Simulation summary

Calculations on the (01-18) surface of Ta2Fe3GaAs [R3m] (no spin) with r2SCAN meta-GGA (remark: may be polar) yield an E_surf of 2.47 J/m². Calculations on an orthorhombic K₂S₃Sn(001) slab [Pnma, orthorhombic] with r2SCAN meta-GGA yield an E_surf of 0.23 J/m². Calculations on the (100) surface of Li7BiS2 [Pnma] with r²SCAN+rVV10 yield an E_surf of 0.56 J/m². With r²SCAN+rVV10, we obtain for a trigonal BiCuSe₂(0001) slab [P3m1, trigonal] an E_surf of 0.23 J/m². With r²SCAN+rVV10, we obtain for the (201) surface of K2AgSbS3 [P213] (remark: perhaps lowered by a distortion) an E_surf of 0.41 J/m². Calculations on a cubic BaCuGe(201) slab [P2₁3, cubic] with r²SCAN+rVV10 yield an E_surf of 0.82 J/m². Calculations on a hexagonal Al₂As₂Ca(213̄0) slab [P6₃/mmc, hexagonal] with r²SCAN+rVV10 yield an E_surf of 1.01 J/m². With r2SCAN meta-GGA, we obtain for the (11-1) surface of Pb15Zr16TeO48 [Cm] an E_surf of 1.06 J/m². With r²SCAN+rVV10, we obtain for a hexagonal CsO₄RbSc₂(0001) slab [P6̄m2, hexagonal] (another termination) (remark: may be polar) an E_surf of 2.34 J/m². With r2SCAN meta-GGA, we obtain for a tetragonal Sc₃Se₄(100) slab [I4/mmm, tetragonal] an E_surf of 0.42 J/m². With r2SCAN meta-GGA, we obtain for an orthorhombic BiLa₃O₃(010) slab [Pnnm, orthorhombic] an E_surf of 0.58 J/m². With r2SCAN meta-GGA, we obtain for the (01-12) surface of Ti3Nb2Ru2 [R-3m] an E_surf of 2.65 J/m². Calculations on a triclinic C₂₁Sc₁₇Ta₄Ti₄(101) slab [P1̄, triclinic] with r2SCAN meta-GGA yield an E_surf of 2.02 J/m². Calculations on an orthorhombic Ba₂In₂O₅(110) slab [Pbam, orthorhombic] with r2SCAN meta-GGA yield an E_surf of 0.84 J/m². Calculations on a trigonal CoLaNiSi₂W(101̄2) slab [P3m1, trigonal] (NM calculation) with DFT (PBEsol) yield an E_surf of 1.94 J/m². Calculations on a tetragonal NbScSi(001) slab [I4/mmm, tetragonal] with r2SCAN meta-GGA yield an E_surf of 1.10 J/m².